First-principles data

amorphous Ga-Zn-O with Ga:Zn = 2:1, O vacancy (charge +1; the missing O was bonded to 2 Ga and 1 Zn; nearest metals Ga at 1.7 Å, Ga at 1.8 Å, Zn at 2.1 Å, Zn at 3.1 Å and Ga at 3.3 Å) by HSE (remark: not checked against measurements; a learned potential made the glass) -> energy relative to the average of the two neighboring charge states (positive if this form is never stable) 1.15 eV
amorphous Ga-Zn-O with Ga:Zn = 5:1, interstitial H (charge 0; as unbonded H; nearest metals Zn at 2.4 Å, Ga at 2.6 Å, Ga at 2.7 Å, Ga at 2.7 Å and Ga at 2.8 Å) by HSE (remark: not checked against measurements; a learned potential made the glass) -> ½[ε(q+1/q) − ε(q/q−1)], positive if this form is never stable, counting only the hydride at -1 2.15 eV